Calculated properties

Formula; Symmetry; Theory; Result; experiment
Si2TiZr; Pmc21; r2SCAN; calculated band-gap energy 0.00 eV; -
TlZr3; Pm-3m; r2SCAN; "crystal density 8.87 g/cm³; energy of cohesion 4.94 eV/atom; DOS(E_F) 0.739 per eV per atom"; -
N2SbU2; I4/mmm; PBE; net spin moment 0.60 Bohr magnetons per atom; -
lithium tetraborate; Pmn21; r2SCAN; formation energy from the elements -2.51 eV/atom; Li2B4O7 (I41cd): formation enthalpy = -804 kcal/mol (298 K)